Simulation summary

Calculations on Ga4CdSb4S in R3m, #160 with HSE06 with spin-orbit coupling yield a minimum direct gap minus fundamental gap from HSE06 with spin-orbit coupling of 0.00 eV and a SOC-induced band gap narrowing (HSE06) of 0.24 eV.
Calculations on InSiSe3 in P-31m, #162 with HSE06 with spin-orbit coupling yield a minimum direct gap minus fundamental gap from HSE06 with spin-orbit coupling of 0.25 eV and a SOC-induced band gap narrowing (HSE06) of 0.01 eV.
With HSE06 with spin-orbit coupling, we obtain for Na2KSb in Fm-3m, #225 a minimum direct gap minus fundamental gap from HSE06 with spin-orbit coupling of 0.00 eV and a SOC-induced band gap narrowing (HSE06) of 0.19 eV.
Calculations on CdSO4 in Cmcm, #63 with HSE06 with spin-orbit coupling yield a minimum direct gap minus fundamental gap from HSE06 with spin-orbit coupling of 0.39 eV and a SOC-induced band gap narrowing (HSE06) of 0.00 eV.
Calculations on Bi4Ge3O12 in I-43d with HSE06 with spin-orbit coupling yield a minimum direct gap minus fundamental gap from HSE06 with spin-orbit coupling of 0.05 eV and a SOC-induced band gap narrowing (HSE06) of 0.47 eV.
With HSE06 with spin-orbit coupling, we obtain for Ca2Ge in Pnma, #62 a minimum direct gap minus fundamental gap from HSE06 with spin-orbit coupling of 0.00 eV and a SOC-induced band gap narrowing (HSE06) of 0.01 eV.
With HSE06 with spin-orbit coupling, we obtain for Bi2TiO5 in Cmc21 a minimum direct gap minus fundamental gap from HSE06 with spin-orbit coupling of 0.06 eV and a SOC-induced band gap narrowing (HSE06) of 0.32 eV.
With HSE06 with spin-orbit coupling, we obtain for Ga2Cu2Te3S in C2, #5 a minimum direct gap minus fundamental gap from HSE06 with spin-orbit coupling of 0.00 eV and a SOC-induced band gap narrowing (HSE06) of 0.16 eV.